DFT results

compound	system	theory	isotropic ¹³C hyperfine coupling a [MHz]	axial ¹³C hyperfine coupling b (A∥ = a + 2b) [MHz]	net spin on the atom (in its Voronoi cell) [electrons]
diamond (C)	vanadium on a lattice site, charge -1, spin 1, about Td symmetry, nucleus: C with 4 C at 1.52 to 1.55 Å, 3.92 Å from the atom with the most spin, mean of 12 alike	DD-PBE0 on HSE06 geometries	0.15	0.33	0.001